Calculated properties

When Y2Mn3RuSi4 (P-4m2) is calculated with HISS, the N(E) within ~0.2 eV of EF is 0.318 states/eV per atom, the near-EF spin polarization is -45.90 % and the largest local spin magnetic moment μ_spin is 4.232 Bohr magnetons.
When TiNbO4 (I-4m2) is calculated with DFT (PBEsol), the N(E) within ~0.2 eV of EF is 0.617 states/eV per atom, the near-EF spin polarization is 55.17 % and the largest local spin magnetic moment μ_spin is 0.407 Bohr magnetons.
We ran DFT (r2SCAN) on ZnGaF5 (Immm) (+1.5% [100] uniaxial strain) and found that its electron band mass is 0.45 m_0.
We ran DD-r²SCANH on Pb2HgS2Br2 (C2/m) and found that its computed minimum direct energy gap is 3.299 eV.
When a 2D slab of chromium(III) oxychloride (CrOCl) (uniaxial ΔL/L0 = -0.5% along the in-plane direction orthogonal to a shortest lattice vector) is calculated with hybrid DFT (HSE06), the valence band maximum below the vacuum level is 7.63 eV.
When Ti2PSb (P63/mmc) (-1% uniaxial strain along [11-20]) is calculated with LAK, the computed Eg is 0.00 eV.
When CaPt3B (P4mm) is calculated with PET-OMat-S (machine-learned potential), the bulk modulus B0 is 155 GPa.
When LiTlTiF6 (P312) (+3% biaxial strain parallel to (0001)) is calculated with hybrid DFT (HSE06), the unit cell dimension a is 5.433 Å, the lattice parameter c is 5.950 Å, the crystal density is 4.074 g/cm^3, the ⟨dNN⟩ is 2.011 Å, the shortest Tl nearest-neighbour distance is 2.852 Å and the maximum first-shell bond length around thallium is 2.852 Å.
When KTlCl2 (R-3m) is calculated with SevenNet-0 (machine-learned potential), the bulk modulus B0 is 17 GPa.
When MnSb2O6 (P-31m) is calculated with DFT (LDA) (remark: doubtful: it includes the strain energy of another functional's geometry), the formation energy per atom is -1.48 eV atom⁻¹.
We ran r²SCAN+rVV10 on CrMo2O8 (P-3m1) and found that its formation energy per atom is -2.04 eV atom⁻¹.
We ran DFT (LDA) on Ag3CuRu2 (Amm2) (+1.5% biaxial strain parallel to (001)) and found that its N(E) within ~0.2 eV of EF is 1.397 states/eV per atom, its near-EF spin polarization is -5.74 % and its largest local spin magnetic moment μ_spin is 0.294 Bohr magnetons.